Formula  Case  Functional  Remark  log10 of the upper-bound first-order rate constant (s⁻¹) in the high-pressure limit at 200 °C  log10 of the upper-bound first-order rate constant (s⁻¹) in the high-pressure limit at 300 °C  log10 of the upper-bound first-order rate constant (s⁻¹) in the high-pressure limit at 400 °C
gas-phase reaction TiCp(OH)3 → TiCp(OH)2 + OH  -  a collision-limit estimate on ωB97M(2)//PBE0-D3(BJ)  not checked against measurements  -25.5  -17.9  -12.6
gas-phase reaction SbMe2(OH) → SbMe2 + OH  -  a collision-limit estimate on ωB97M-V//PBE0-D3(BJ)  not checked against measurements  -20.5  -13.9  -9.2
gas-phase reaction In(OEt) → In + OEt  -  a collision-limit estimate on r2SCAN-D4//PBE0-D3(BJ)  not checked against measurements; spin-orbit coupling is treated only roughly  -18.8  -12.6  -8.2
gas-phase reaction BCl(OiPr)2 → BCl(OiPr) + OiPr  -  a collision-limit estimate on ωB97M-V//PBE0-D3(BJ)  not checked against measurements  -42.6  -31.5  -23.8
the gas-phase reaction PH → P + H  -  a collision-limit estimate on r2SCAN-D4//PBE0-D3(BJ)  not checked against measurements  -18.8  -12.9  -8.8
the gas-phase reaction Cr(mmp)3 → Cr(mmp)2 + mmp  mmp: 1-methoxy-2-methyl-2-propoxo  a collision-limit estimate on r2SCAN-D4//PBE0-D3(BJ)  not checked against measurements  -13.7  -7.5  -3.1
the gas-phase reaction Ba(dmap)2 → Ba(dmap) + dmap  dmap: 1-dimethylamino-2-propoxo  a collision-limit estimate on ωB97M-V//PBE0-D3(BJ)  not checked against measurements  -27.6  -19.0  -12.9
gas-phase reaction W(CO)5(py) → W(CO)4(py) + CO  py: pyridine  a collision-limit estimate on PBE0-D3(BJ)  not checked against measurements  -1.8  1.7  4.2